DFT results

monoclinic Y2CuAl3 (space group Cm)
functional: MACE-MPA-0 (machine-learned potential)
atomic volume: 20.4 A^3/atom

Fe5Ag2Pt2Ni (space group Pmm2)
functional: PET-OMat-S (machine-learned potential)
atomic volume: 13.3 A^3/atom

monoclinic Sc4Te5Se (space group C2)
functional: HSE06
atomic volume: 29.3 A^3/atom

orthorhombic TiTa2NbO8 (space group Pmm2)
functional: PBEsol
atomic volume: 17.1 A^3/atom